Relaxed structures from a DFT study of the gas-phase oxidative addition Rh(Me-amd)(CO)2 + GeH4 → RhH(Me-amd)(GeH3)(CO)2; Me-amd: N,N'-dimethylacetamidinate

They can include metastable forms and fragments. Learned potentials proposed many of the starting structures.

A free molecule (6 C, 1 Ge, 13 H, 2 N, 2 O and 1 Rh atoms, singlet), relaxed in ωB97X-D3(BJ):
25
pbc="F F F"
Rh -0.803 -0.548 -1.227
C 0.027 2.494 -0.355
H -1.011 2.819 -0.528
H 0.38 2.987 0.565
H 0.639 2.866 -1.199
N 0.063 1.06 -0.246
C 0.897 0.339 0.5
C 1.868 0.953 1.472
H 2.507 1.689 0.963
H 2.51 0.198 1.94
H 1.316 1.478 2.267
N 0.719 -0.943 0.26
C 1.336 -2.053 0.934
H 1.677 -2.8 0.199
H 0.618 -2.556 1.606
H 2.211 -1.759 1.538
C 0.505 -0.422 -2.764
O 1.202 -0.289 -3.647
C -1.717 -2.118 -1.689
O -2.297 -3.063 -1.95
Ge -2.412 -0.204 0.529
H -3.627 -1.164 0.531
H -1.71 -0.365 1.895
H -2.988 1.226 0.462
H -1.908 0.177 -2.056
